Formula, Space group, System, Method, me* [m_0]
rhombohedral InO4ScZn, R3m, uniaxially strained by -3% along [1-100], PBEsol, 0.26
orthorhombic Ba2O6PbTi, Amm2, "-4.5% strain along [100], no Poisson relaxation", r2SCAN+rVV10, 0.79
Sr2ZrSnO6, P4/mmm, -, optB88-vdW, 0.32
anhydrite (anhydrous calcium sulfate), -, -0.8% equibiaxial strain in (001), r2SCAN, 0.52